Computed values

When a molecule of O2 occupying an interstice in an amorphous oxide of In and Zn in the atomic ratio 1:3 (charge 0, as a triplet O2 molecule, with O bonded to no metal, and O bonded to Zn at 2.30 Å) is calculated with DFT (r2SCAN) (remark: a learned potential made the glass), the interatomic distance in the O–O bond is 1.219 angstrom, the maximum harmonic wavenumber ν̃_max of the defect atoms, host held fixed is 1455 cm^-1 and the average partial charge of that oxygen from Bader analysis is -0.10 e.

We ran DFT (r2SCAN) on an interstitial O2 molecule in amorphous In-Ga-Zn oxide (In:Ga:Zn = 1:1:2) (charge -1, as a superoxide ion, with O bonded to Zn at 2.09 Å, and O bonded to Zn at 2.09 Å, Zn at 2.48 Å) (remark: a learned potential made the glass) and found that its interatomic distance in the O–O bond is 1.328 angstrom, its maximum harmonic wavenumber ν̃_max of the defect atoms, host held fixed is 1159 cm^-1 and its average partial charge of that oxygen from Bader analysis is -0.40 e.

When interstitial O in amorphous In-Ga-Zn oxide (In:Ga:Zn = 5:1:6) (charge 0, as a peroxide ion, with O bonded to In at 2.24 Å, In at 2.31 Å, Zn at 2.42 Å, and O bonded to In at 2.20 Å, In at 2.31 Å, In at 2.35 Å) is calculated with DFT (r2SCAN) (remark: a learned potential made the glass), the interatomic distance in the O–O bond is 1.483 angstrom, the maximum harmonic wavenumber ν̃_max of the defect atoms, host held fixed is 872 cm^-1 and the average partial charge of that oxygen from Bader analysis is -0.71 e.

When an interstitial O2 molecule in 4:2:3 amorphous In-Ga-Zn oxide (ratio In:Ga:Zn) (charge 0, as a triplet O2 molecule, with O bonded to Zn at 2.35 Å, and O bonded to Zn at 2.41 Å) is calculated with DFT (r2SCAN) (remark: a learned potential made the glass), the interatomic distance in the O–O bond is 1.216 angstrom, the maximum harmonic wavenumber ν̃_max of the defect atoms, host held fixed is 1478 cm^-1 and the average partial charge of that oxygen from Bader analysis is -0.10 e.